Crystal; Symmetry; System; Method; Remark; Result
V5C3P2; R-3m; on the lattice of Ti5C3P2; GGA-PBEsol; -; DOS within ~0.2 eV of E_F 0.735 states/eV per atom
Sc₅PSe₄; I4/m, tetragonal; external pressure of 4 GPa; SG4; -; DOS within ~0.2 eV of E_F 0.479 states/eV per atom
V₃Se₂Te₄; P3m1, trigonal; cell parameters taken from Mo₃Se₂Te₄; SCAN; -; "DOS within ~0.2 eV of E_F 0.196 states/eV per atom; spin polarization around the Fermi energy 2.36 %; maximum atom-resolved spin moment 1.263 μ_B"
InCu₆Pt; P6̄m2, hexagonal; external pressure of 2.5 GPa; r²SCAN; -; DOS within ~0.2 eV of E_F 0.325 states/eV per atom
Al₃Pd₄Hf; R3̄m, rhombohedral; -; r²SCAN; -; DOS within ~0.2 eV of E_F 0.445 states/eV per atom
Al₄MgSr; P6/mmm, hexagonal; cell parameters taken from SrMgGa₄; vdW-DF-cx; -; DOS within ~0.2 eV of E_F 0.392 states/eV per atom
ZrCd2Sb; I-4m2; -; r²SCAN; -; "DOS within ~0.2 eV of E_F 0.478 states/eV per atom; average Fermi velocity 4.410 10⁵ m/s; G_Hill 39.39 GPa; VRH Young's modulus 102.6 GPa; single-crystal elastic constant C11 122.7 GPa; single-crystal elastic constant C12 80.93 GPa"
NbZrHfSb; I4/mmm, tetragonal; cell parameters taken from ZrTiNbSb; r²SCAN; -; DOS within ~0.2 eV of E_F 0.532 states/eV per atom
SnInAg; C2/m, monoclinic; uniaxially strained by +2% along [001], zero transverse strain; r²SCAN+SOC; -; DOS within ~0.2 eV of E_F 0.447 states/eV per atom
Hf4InC2Sb; P-6m2; at 7.5 GPa; GGA-PBEsol; doubtful: the average over energy may be far from the value at the Fermi level itself, and can even change the other way; DOS within ~0.2 eV of E_F 0.317 states/eV per atom
BiAg₄; C2/m, monoclinic; cell parameters taken from Ag₄Sn; r²SCAN+SOC; -; DOS within ~0.2 eV of E_F 0.232 states/eV per atom
Ga₄Ir₂Sc; R3̄m, rhombohedral; -; GGA-PBEsol; -; "DOS within ~0.2 eV of E_F 0.458 states/eV per atom; G_Hill 42.81 GPa; VRH Young's modulus 117.5 GPa; single-crystal elastic constant C11 242.3 GPa; single-crystal elastic constant C12 149.9 GPa; single-crystal elastic constant C13 90.03 GPa"
TiCoRuNb; F4̄3m, cubic; -; GGA-PBEsol; not the ground state; "DOS within ~0.2 eV of E_F 0.755 states/eV per atom; average Fermi velocity 3.204 10⁵ m/s; spin polarization around the Fermi energy 19.46 %; G_Hill 64.86 GPa; VRH Young's modulus 177.0 GPa; single-crystal elastic constant C11 283.3 GPa"
Ti5Ni3; Im-3m; -; r²SCAN; -; "DOS within ~0.2 eV of E_F 1.552 states/eV per atom; G_Hill 21.00 GPa; VRH Young's modulus 60.19 GPa; single-crystal elastic constant C11 196.8 GPa; single-crystal elastic constant C12 127.0 GPa; single-crystal elastic constant C44 14.76 GPa"
Sc2Te; P63mc; -; HSE; -; DOS within ~0.2 eV of E_F 0.911 states/eV per atom
W₂S₃; P2₁/m, monoclinic; +1% biaxial strain parallel to (001); r²SCAN; -; "DOS within ~0.2 eV of E_F 0.292 states/eV per atom; strain energy per atom 2.247 meV per atom; average in-plane stress (tensile positive) 2.272 GPa"
MoWNbSe₆; P3m1, trigonal; cell parameters taken from NbWMoS₆; HSEsol+SOC; -; DOS within ~0.2 eV of E_F 0.232 states/eV per atom
Ni₄RhTa; F4̄3m, cubic; -1% biaxial strain parallel to (111); GGA-PBEsol; -; "DOS within ~0.2 eV of E_F 1.097 states/eV per atom; strain energy per atom 3.507 meV per atom; average in-plane stress (tensile positive) -4.913 GPa"
FeIr4AgGa2; P4/mmm; -; r²SCAN; -; "DOS within ~0.2 eV of E_F 0.441 states/eV per atom; spin polarization around the Fermi energy -11.55 %; maximum atom-resolved spin moment 3.347 μ_B"
CuLi₇; Fmmm, orthorhombic; cell parameters taken from Au₇Cu; GGA-PBEsol; -; DOS within ~0.2 eV of E_F 0.437 states/eV per atom
Hg₃AuSr₂; Imm2, orthorhombic; -; WC; -; DOS within ~0.2 eV of E_F 0.570 states/eV per atom
Al₂CoRu₂; I4/mmm, tetragonal; -; AM05; -; "DOS within ~0.2 eV of E_F 0.855 states/eV per atom; spin polarization around the Fermi energy -30.62 %; maximum atom-resolved spin moment 1.903 μ_B"
In₆Co; P4/mmm, tetragonal; ε_[100] = +1%, uniaxial; r²SCAN; -; "DOS within ~0.2 eV of E_F 0.603 states/eV per atom; strain energy per atom 0.596 meV per atom; axial stress under uniaxial loading (tensile positive) 0.722 GPa"
InRhU; P6̄2m, hexagonal; +0.5% biaxial strain parallel to (0001); HSE; -; "DOS within ~0.2 eV of E_F 0.641 states/eV per atom; spin polarization around the Fermi energy 10.37 %; maximum atom-resolved spin moment 2.073 μ_B"